Computed values

Within LDA, VSnSe2S2 in P-3m1 (4 + 4 superlattice) is found to have a mean density of states in a window of roughly ±0.4 eV centred on E_F of 0.530 states/eV per atom, a spin polarization around the Fermi energy of 50.01 % and a maximum local spin moment of 1.085 μ_B.
ordered Ta₀.₅Nb₀.₅SiC₂ in #156 (m/n superlattice, m = 1, n = 1) was studied in PBE, where its mean density of states in a window of roughly ±0.4 eV centred on E_F equals 0.369 states/eV per atom.
ordered Sn₀.₂₅Si₀.₂₅Ge₀.₅ in #156 was studied in SCAN (remark: doubtful: it includes the strain energy of another functional's geometry), where its heat of formation equals 0.12 eV/atom.
Within MACE-MPA-0 (machine-learned potential), ordered LaBr₁.₅Cl₁.₅ in #174 (m/n superlattice, m = 1, n = 1) is found to have a bulk elastic modulus of 28 GPa.
Experiment gives ZnSe (F-43m) a density of 5.27 g/cm³ (Irtran 4). 4H-zinc selenide was studied in PBEsol, where its density equals 5.363 g cm⁻³, its average nearest-neighbour interatomic distance equals 2.438 Å, its unit cell dimension a equals 3.980 Å, its unit-cell edge length c equals 13.03 Å and its average distance between Se and its 4 nearest neighbours equals 2.439 Å.
Within PBEsol, a 2D sheet of Sb₂SeTe₂ (bilayer, twist angle 180°, Se above subsurface Te) is found to have a computed bandgap of 0.34 eV.
Within SCAN, rutile vanadium dioxide in #136 is found to have a mean density of states in a window of roughly ±0.4 eV centred on E_F of 0.444 states/eV per atom, a spin polarization around the Fermi energy of 99.26 % and a maximum local spin moment of 1.080 μ_B.
When BaTiO3 (Pm-3m) is measured, a = 4 Å (cubic perovskite, high-temperature paraelectric phase) and the density is 6.02 g/cm³ (cubic). Within r2SCAN, cubic barium titanate in #221 is found to have a unit cell dimension a of 3.994 Å, a density of 6.077 g cm⁻³, an average nearest-neighbour interatomic distance of 2.162 Å and an average distance between Ba and its 12 nearest neighbours of 2.824 Å.